Pb$_{2}$SnSSe$_{2}$ [Imm2, no. 44], (100) slab, 8.5 Å slab by HSEsol → calculated band-gap energy 1.38 eV
Nb3PdS6 [R-3] by HSE12s → calculated band-gap energy 0.00 eV
Pd$_{4}$Cu$_{5}$ [I4/mmm, no. 139] by r²SCAN+D3(BJ) → calculated band-gap energy 0.00 eV
HfSnO4 [Pnc2] by TPSS → calculated band-gap energy 3.29 eV
Hf2CN [I41/amd] by HSE → calculated band-gap energy 0.00 eV
CsKAs$_{2}$F$_{8}$ [C2, no. 5] by PBEsol+D3(BJ) → calculated band-gap energy 4.52 eV
RuAs$_{3}$ [P$\bar{1}$, no. 2], (001) slab, 11.6 Å slab by HSE → calculated band-gap energy 0.00 eV
BeZnS$_{2}$, (11-20) film, ~7 Å slab cut parallel to {110} of the cubic parent structure, with O occupying the outermost S sites by GGA-PBEsol → calculated band-gap energy 2.54 eV
TaVMo$_{2}$S$_{6}$Se$_{2}$ [Pm, no. 6] by HSE06+D3(BJ) → calculated band-gap energy 0.00 eV
YPd$_{2}$Si$_{2}$, (100) film, ≈8 Å thick, Pd → Au substitution at the outermost Pd sites by HSE → calculated band-gap energy 0.00 eV
Ca$_{2}$IrRhGa [C2, no. 5] by r²SCAN → calculated band-gap energy 0.00 eV
La$_{8}$PtAu$_{2}$ [C2/m, no. 12], (110) slab, 5.0 Å slab by HSE12s → calculated band-gap energy 0.00 eV